Calculated properties

RbSbTe2(11-20) [R3m] (d_slab = 4.4 Å) was studied in HISS (remark: doubtful: it includes the strain energy of another functional's geometry), where its E_surf equals 0.10 J m-2.

Within r2SCAN, GaAlB2P4 [Cm] is found to have a calculated energy gap of 0.94 eV.

ScSbS3 [P21/m] was studied in LDA, where its calculated lowest direct band-gap energy E_dir equals 0.913 eV.

Si2SSe3 [Cm] was studied in HSE06+D3, where its calculated width of the largest electronic gap close to EF equals 3.204 eV and its calculated occupied-unoccupied gap equals 3.204 eV.

ZnSnSbBi [R3m] was studied in PBEsol, where its C13 equals 25.96 GPa, its C33 equals 65.21 GPa, its C44 equals 15.32 GPa, its Poisson's ratio (Hill) equals 0.335, its longitudinal wave velocity of the polycrystalline aggregate equals 3.089 km s⁻¹ and its isotropic aggregate VS equals 1.538 km s⁻¹.

Ca3Cu4Ga4 [I-43m] was studied in vdW-DF3-opt1 (remark: doubtful: it includes the strain energy of another functional's geometry), where its ΔHf equals -0.35 eV per atom.

Within r2SCAN, a thin film exposing the (11-20) face of KYbS2 (approx. thickness 8 Å, Na instead of the outermost K) (remark: 4f levels left out) is found to have an ionization energy of 5.10 eV.

The I(S) defect (site 2 of 2) in YAgS2 [P212121] (site fraction 1/16) was studied in r2SCAN, where its calculated width of the largest electronic gap close to EF equals 1.715 eV and its calculated occupied-unoccupied gap equals 0.000 eV.

Within optB88-vdW, the Cu(Ni) defect in HfNi2Si2 [I4/mmm] (with 25% copper) is found to have a near-Fermi-level density of states (DOS, window half-width ≈ 0.4 eV) of 0.442 states/eV per atom.

NbCrB8 [C2/m] was studied in HSE06, where its atomic volume equals 8.2 Å^3/atom.

MgFeCr4O8 [Imm2] was studied in PBEsol, where its near-Fermi-level density of states (DOS, window half-width ≈ 0.4 eV) equals 0.231 states/eV per atom, its spin polarisation in the vicinity of the Fermi level equals -98.14 % and its maximum site-projected spin moment equals 3.175 Bohr magnetons.

Within PBEsol, Zr2CSi [Pmn21] is found to have a ΔHf of -0.57 eV per atom.

Within HSE06+D3, a sheet of ZrSSe [Pmn21] (2 layers) is found to have a cleavage energy of 0.24 J m-2.

Within PET-OMat-S (machine-learned potential), CsK3In6 [I4mm] is found to have a highest Gamma-point phonon wavenumber of the calculated cell of 183.6 1/cm.

Mn2Pt3Ni5 [P4/mmm] was studied in MS-B86bl, where its near-Fermi-level density of states (DOS, window half-width ≈ 0.4 eV) equals 0.932 states/eV per atom, its spin polarisation in the vicinity of the Fermi level equals -22.72 % and its maximum site-projected spin moment equals 3.578 Bohr magnetons.

Ca4Mg2Co3Rh [C2] was studied in PBEsol+DMFT, where its maximum PM-phase persistent d-shell moment equals 0.923 Bohr magnetons, its largest instantaneous d-shell magnetic moment equals 1.497 Bohr magnetons and its effective mass enhancement equals 2.245.